C replacing O near the interface of an amorphous Al2O3 layer on amorphous InGaZn4O7, 6.6 Å into the amorphous InGaZn4O7 from interface 1 by DFT (r2SCAN) (remark: one site in one model; a metastable level in HSE06; the glass itself may hold the carrier; includes a wider rearrangement of the stack; the same calculation in HSE06 missed its lab check) => thermodynamic charge-state transition energy (+3/+2) measured from the valence band top of amorphous InGaZn4O7 0.68 eV, thermodynamic charge-state transition energy (-1/-2) measured from the valence band top of amorphous InGaZn4O7 1.20 eV
N replacing O near the interface of an amorphous HfO2 layer on amorphous InGaZn4O7, 0.7 Å into the amorphous HfO2 from interface 2, at a site bonded to 3 Hf by DFT (r2SCAN) (remark: one site in one model; a metastable level in HSE06; the same calculation in HSE06 missed its lab check) => thermodynamic charge-state transition energy (0/-1) measured from the valence band top of amorphous InGaZn4O7 1.26 eV